MS-PBEl gives a (010)-oriented film of Au₃In₂Sn (slab thickness of about 8 Å, surface indexed in the ordered cell) a calculated E_gap of 0.00 eV.

SevenNet-0 (machine-learned potential) gives Cs₂Se₃TeTi₂ (space group P1) a polycrystalline transverse sound velocity of 1.125 km/s and a ΘD (elastic) of 110.7 K.

DFT-r2SCAN gives Ag₄AuIn (space group P3m1) a formation energy of 0.01 eV per atom.

DFT-HSE06 predicts that the (10-10) surface of BaY2S3 (space group P-3m1) (3.4 Å film) (remark: doubtful: it includes the strain energy of another functional's geometry) has a surface energy per unit area of 1.17 J m⁻².

In experiments on LiCl (NaCl structure, Fm-3m), the band gap is 9.3 eV. r²SCAN+D4 predicts that LiCl (space group P42/mnm) has a calculated minimum vertical band gap of 6.647 eV.

DFT-HSE06 predicts that a (112̄0)-oriented film of Au₂BaMg (~14 Å thick, indexed on the ordered crystal's axes, outermost Au replaced by Pd) has a calculated E_gap of 0.00 eV.

DFT-PBEsol gives the (11-20) surface of Cd3ZnSTe3 (space group R3m) (8.8 Å film) a conduction band minimum below the vacuum level of 3.94 eV.

HSE03 predicts that the (110) surface of BeOsSi (space group I4mm) (10.5 Å film) has a calculated E_gap of 0.00 eV.

DFT-HSE06 gives Co₃GeNiSi (space group Pmn2₁) a density of electronic states g(E) within roughly 0.4 eV on either side of the Fermi level of 0.244 states/eV per atom, a spin polarization near EF of 1.36 % and a maximum atom-resolved spin moment of 1.655 μ_B.

DFT (LDA) predicts that a Bi-for-S substitution (site 1 of 2) in HgS₂Sn (space group P3m1) (1/18 substitution) (remark: doubtful: it includes the strain energy of another functional's geometry) has an energy of substitution of 1.92 eV.

HSE06+D3 gives a nanosheet of ordered Sn₀.₅Ge₀.₅Se₂ (space group P2₁/m) (2L) a calculated E_gap of 0.91 eV.

DFT-HSE06 predicts that Ni₄SmSn₂ (space group I4/mcm) has a net magnetic moment μ of 0.87 μB per atom.

DFT-HSE06 predicts that PdVW (space group P4/nmm) (remark: doubtful: the cell and its end members may not have kept one structure) has a mixing energy relative to V₂Pd and W₂Pd in the P4/nmm structure of 41.27 meV/atom.

DFT-r2SCAN gives neutral antisite Ru on the Co sublattice (next to 4 Co, 4 Ru and 4 Ta) in Co₃Ru₃Ta₂ (space group P4mm) (32-atom cell, μi = μi(pure element)) a formation energy E_f of -0.11 eV.

DFT-HSE06 predicts that a neutral Sb vacancy (site 2 of 2) in Al5Sb3Te3 (space group Pmm2) (44-atom cell) has a calculated largest Eg near the Fermi energy of 0.743 eV, a calculated electronic gap between occupied and empty levels of 0.743 eV, a total spin moment ms of the cell of 1 μ_B and a maximum atom-resolved spin moment of 0.137 μ_B.

BLYP predicts that AlCo₃Cu₂Ni₆ (space group Immm) has a net magnetic moment μ of 0.59 μB per atom.

DFT-r2SCAN predicts that Bi₂Ca₂SSr₂ (space group I4/mmm) has a formation energy of -1.50 eV per atom.

DFT-PBEsol gives Na2Pb2S3 (space group P-1) a calculated largest Eg near the Fermi energy of 1.137 eV and a calculated electronic gap between occupied and empty levels of 1.137 eV.

HISS predicts that GeSc₆Te₅ (space group C2/m) has a calculated E_gap of 0.00 eV.

PET-OMat-S (machine-learned potential) predicts that the Co₂PtTe₆ (101̄0) surface (space group P3̄1m) (11.6 Å slab) has a surface energy per unit area of 0.67 J m⁻².

r²SCAN+SOC predicts that the AuZr₈ (110) surface (space group I4/mmm) (13.5 Å slab) has a work function φ of 3.91 eV.

DFT-HSE06 predicts that the Ga₃Sr₂Zn₆ (101̄0) surface (space group P6̄2m) (20.0 Å slab) has a work function φ of 3.23 eV.

r²SCAN+D3(BJ)-ATM gives a Cl-for-Se substitution in BaCuLaS₂Se (space group Cmcm) (1/6 substitution) an energy of substitution of 0.34 eV.

DFT-r2SCAN gives SbSeTe (space group C2/m) an a of 14.46 angstrom, a b of 4.224 angstrom, a c lattice constant of 6.893 angstrom, a D_calc of 5.703 g/cm3, an average nearest-neighbor distance ⟨dNN⟩ of 2.634 angstrom and a β (conventional cell) of 114.7 degrees.

PET-OMat-S (machine-learned potential) predicts that AgCrPd₂ (space group P4/mmm) has a K0 of 125 GPa.

DFT-r2SCAN predicts that a Se-for-S substitution in SSc₂ (space group P6₃mc) (1/8 substitution) has an a of 3.556 angstrom, a c lattice constant of 11.49 angstrom, a ⟨dNN⟩ (dopant site, 6-fold coordination) of 2.651 angstrom and a relative change in volume per atom of 1.275 %.

BEEF-vdW gives Ag₂AsS₂Se₂Zn (space group C2) (remark: doubtful: it includes the strain energy of another functional's geometry) a mixing energy relative to Ag₂ZnAsS₄ and Ag₂ZnAsSe₄ in the I4̄ structure of 4.758 meV/atom.

In experiments on SeZn (F-43m), the formation enthalpy is -163 kJ/mol (298 K). DFT-r2SCAN gives wurtzite SeZn a formation energy of -0.84 eV per atom.

DFT-r2SCAN predicts that a Pb-for-Sn substitution in CuRuSn₄ (space group Fmmm) (1/16 substitution) has a density of electronic states g(E) within roughly 0.4 eV on either side of the Fermi level of 0.373 states/eV per atom.

DFT-HSE06 predicts that Al₂Lu₆N (space group Fm3̄m) has a calculated E_gap of 0.00 eV.

DFT-HSE06 gives a neutral vacancy on the O sublattice (site 4 of 5) in Ca₂MnO₇V (space group Cm) (cell size N_atoms = 33) a mean outward relaxation of the nearest neighbours around the defect of -0.171 angstrom and a maximum host-atom displacement of 2.663 angstrom.

DFT-r2SCAN predicts that the (100) surface of Ti2Pd2Ag (space group P4/mbm) (11.1 Å film) has a work function φ of 3.88 eV.